{"formula": "SrCaGe", "sg": "No. 189", "xc": "r2SCAN", "avg. Bader charge (Sr) [e]": 1.29, "avg. Bader charge (Ca) [e]": 1.28, "avg. Bader charge (Ge) [e]": -2.57}
{"formula": "AgMgCo2F8", "sg": "No. 38", "xc": "r2SCAN+U", "avg. Bader charge (Ag) [e]": 1.22, "avg. Bader charge (Mg) [e]": 1.80, "avg. Bader charge (Co) [e]": 1.62, "avg. Bader charge (F) [e]": -0.78}
{"formula": "HfRhPtAl", "sg": "No. 119", "xc": "r2SCAN", "avg. Bader charge (Hf) [e]": 1.75, "avg. Bader charge (Rh) [e]": -1.30, "avg. Bader charge (Pt) [e]": -1.99, "avg. Bader charge (Al) [e]": 1.54}
{"formula": "ordered Rb0.5Na0.5AgBr2", "sg": "No. 23", "xc": "r2SCAN+rVV10", "avg. Bader charge (Rb) [e]": 0.84, "avg. Bader charge (Na) [e]": 0.87, "avg. Bader charge (Ag) [e]": 0.44, "avg. Bader charge (Br) [e]": -0.65}
{"formula": "Ba3Ag2Si4", "sg": "No. 12", "xc": "r2SCAN", "avg. Bader charge (Ba) [e]": 1.26, "avg. Bader charge (Ag) [e]": -0.59, "avg. Bader charge (Si) [e]": -0.65}
{"formula": "Bi3ScTi3O12", "sg": "No. 7", "xc": "r2SCAN", "avg. Bader charge (Bi) [e]": 2.00, "avg. Bader charge (Sc) [e]": 2.12, "avg. Bader charge (Ti) [e]": 2.31, "avg. Bader charge (O) [e]": -1.25}
{"formula": "Mg5Rh4Ir", "sg": "No. 123", "xc": "r2SCAN", "avg. Bader charge (Mg) [e]": 1.59, "avg. Bader charge (Rh) [e]": -1.55, "avg. Bader charge (Ir) [e]": -1.75}
{"formula": "C13H12N2O", "sg": "No. 2", "xc": "r2SCAN+rVV10", "avg. Bader charge (C) [e]": 0.21, "avg. Bader charge (H) [e]": 0.10, "avg. Bader charge (O) [e]": -1.22, "avg. Bader charge (N) [e]": -1.32}
{"formula": "KLiReF6", "sg": "No. 163", "xc": "r2SCAN", "avg. Bader charge (K) [e]": 0.92, "avg. Bader charge (Li) [e]": 0.92, "avg. Bader charge (Re) [e]": 2.52, "avg. Bader charge (F) [e]": -0.73}
{"formula": "La2FePt3As4", "sg": "No. 115", "xc": "r2SCAN", "avg. Bader charge (La) [e]": 1.64, "avg. Bader charge (Fe) [e]": 0.39, "avg. Bader charge (Pt) [e]": -0.85, "avg. Bader charge (As) [e]": -0.28}
{"formula": "C12H8CdCl2N2", "sg": "No. 15", "xc": "r2SCAN+rVV10", "avg. Bader charge (N) [e]": -1.33, "avg. Bader charge (H) [e]": 0.10, "avg. Bader charge (Cd) [e]": 1.24, "avg. Bader charge (C) [e]": 0.17, "avg. Bader charge (Cl) [e]": -0.69}
{"formula": "YCuW2O8", "sg": "No. 13", "xc": "r2SCAN", "avg. Bader charge (Y) [e]": 2.33, "avg. Bader charge (Cu) [e]": 0.95, "avg. Bader charge (W) [e]": 3.05, "avg. Bader charge (O) [e]": -1.17}
{"formula": "Nb10Si7", "sg": "P-31m", "xc": "r2SCAN", "avg. Bader charge (Nb) [e]": 0.84, "avg. Bader charge (Si) [e]": -1.20}
{"formula": "ZrPd3Au4", "sg": "No. 71", "xc": "r2SCAN", "avg. Bader charge (Zr) [e]": 1.88, "avg. Bader charge (Pd) [e]": -0.29, "avg. Bader charge (Au) [e]": -0.25}
{"formula": "Ca8Fe5W3O24", "sg": "P-1", "xc": "r2SCAN+U", "avg. Bader charge (Ca) [e]": 1.61, "avg. Bader charge (Fe) [e]": 1.85, "avg. Bader charge (W) [e]": 3.17, "avg. Bader charge (O) [e]": -1.32}
{"formula": "CuAl2Si2O7F2", "sg": "Pnma", "xc": "r2SCAN+U", "avg. Bader charge (Cu) [e]": 1.28, "avg. Bader charge (Al) [e]": 2.62, "avg. Bader charge (Si) [e]": 3.33, "avg. Bader charge (O) [e]": -1.62, "avg. Bader charge (F) [e]": -0.91}
{"formula": "PaTcPO", "sg": "No. 129", "xc": "r2SCAN", "avg. Bader charge (Pa) [e]": 2.27, "avg. Bader charge (Tc) [e]": -0.04, "avg. Bader charge (P) [e]": -0.91, "avg. Bader charge (O) [e]": -1.33}
{"formula": "Eu4B4O11F2", "sg": "No. 15", "xc": "r2SCAN", "avg. Bader charge (Eu) [e]": 2.18, "avg. Bader charge (B) [e]": 2.42, "avg. Bader charge (O) [e]": -1.52, "avg. Bader charge (F) [e]": -0.83}
{"formula": "KAgCeCl6", "sg": "No. 163", "xc": "r2SCAN+rVV10", "avg. Bader charge (K) [e]": 0.87, "avg. Bader charge (Ag) [e]": 0.66, "avg. Bader charge (Ce) [e]": 2.22, "avg. Bader charge (Cl) [e]": -0.63}
{"formula": "Tb3Co4Sn13", "sg": "No. 223", "xc": "r2SCAN", "avg. Bader charge (Tb) [e]": 1.52, "avg. Bader charge (Co) [e]": -0.58, "avg. Bader charge (Sn) [e]": -0.17}
{"formula": "YCu3V4O12", "sg": "C2/m", "xc": "r2SCAN+U", "avg. Bader charge (Y) [e]": 2.24, "avg. Bader charge (Cu) [e]": 1.15, "avg. Bader charge (V) [e]": 2.18, "avg. Bader charge (O) [e]": -1.20}
{"formula": "La2NiZn7", "sg": "No. 115", "xc": "r2SCAN", "avg. Bader charge (La) [e]": 1.49, "avg. Bader charge (Ni) [e]": -0.56, "avg. Bader charge (Zn) [e]": -0.35}
{"formula": "Y8C3NSe3", "sg": "No. 166", "xc": "r2SCAN", "avg. Bader charge (Y) [e]": 1.74, "avg. Bader charge (C) [e]": -2.36, "avg. Bader charge (N) [e]": -1.99, "avg. Bader charge (Se) [e]": -1.50}
{"formula": "BaDyIO6", "sg": "No. 149", "xc": "r2SCAN", "avg. Bader charge (Ba) [e]": 1.71, "avg. Bader charge (Dy) [e]": 2.22, "avg. Bader charge (I) [e]": 3.64, "avg. Bader charge (O) [e]": -1.26}
{"formula": "Ca2LaFe3O8", "sg": "No. 26", "xc": "r2SCAN+U", "avg. Bader charge (Ca) [e]": 1.59, "avg. Bader charge (La) [e]": 2.15, "avg. Bader charge (Fe) [e]": 1.84, "avg. Bader charge (O) [e]": -1.36}
{"formula": "Mg8Ga2Al", "sg": "No. 71", "xc": "r2SCAN", "avg. Bader charge (Mg) [e]": 1.36, "avg. Bader charge (Ga) [e]": -3.38, "avg. Bader charge (Al) [e]": -4.14}
{"formula": "FeWO4", "sg": "Cmmm", "xc": "r2SCAN+U", "avg. Bader charge (Fe) [e]": 1.99, "avg. Bader charge (W) [e]": 2.91, "avg. Bader charge (O) [e]": -1.23}
{"formula": "VFe5Rh6", "sg": "P2/m", "xc": "r2SCAN", "avg. Bader charge (V) [e]": 1.19, "avg. Bader charge (Fe) [e]": 0.64, "avg. Bader charge (Rh) [e]": -0.73}
{"formula": "Zr2Pd3Au3", "sg": "No. 155", "xc": "r2SCAN", "avg. Bader charge (Zr) [e]": 1.83, "avg. Bader charge (Pd) [e]": -0.51, "avg. Bader charge (Au) [e]": -0.71}
{"formula": "Rb2Li2NpSe4", "sg": "No. 12", "xc": "r2SCAN+rVV10", "avg. Bader charge (Rb) [e]": 0.80, "avg. Bader charge (Li) [e]": 0.87, "avg. Bader charge (Np) [e]": 1.91, "avg. Bader charge (Se) [e]": -1.31}
{"formula": "Rb2BeGeBr6", "sg": "No. 146", "xc": "r2SCAN+rVV10", "avg. Bader charge (Rb) [e]": 0.88, "avg. Bader charge (Be) [e]": 1.69, "avg. Bader charge (Ge) [e]": 0.96, "avg. Bader charge (Br) [e]": -0.73}
{"formula": "Pb4SnPoS4", "sg": "No. 160", "xc": "r2SCAN+rVV10", "avg. Bader charge (Pb) [e]": 0.99, "avg. Bader charge (Sn) [e]": 0.83, "avg. Bader charge (Po) [e]": -0.61, "avg. Bader charge (S) [e]": -1.05}